Calculated properties

Formula & Space group & Case & Method & Remark & Total magnetic moment per atom [Bohr magnetons per atom] \\
\hline
RuCoPtNi & Pmmm & on the lattice of FeCoPtNi & GGA-PBE & - & 0.57 \\
Cr2HfZrN4 & P2/m & on the lattice of Cr2HfTiN4 & WC & - & 0.50 \\
TaV$_{2}$MoO$_{6}$ & R3 & +0.5% uniaxial strain parallel to [0001] & GGA-PBE & - & 0.31 \\
K3CoF6 & Fm-3m & +4.5% biaxial strain in the (001) plane & GGA-PBEsol & - & 0.40 \\
HfVN$_{2}$ & P4/mmm & - & WC & doubtful & 0.23 \\
MnFe$_{4}$Pd$_{5}$ & P2/m & - & r²SCAN+rVV10 & - & 1.81 \\
MoTa$_{2}$VO$_{8}$ & Cm & +1% biaxial (001) strain at constant perpendicular cell length & HSEsol & - & 0.25 \\
CrVBi2 & P-3m1 & +1.6% biaxial strain in the (0001) plane & WC & - & 1.23 \\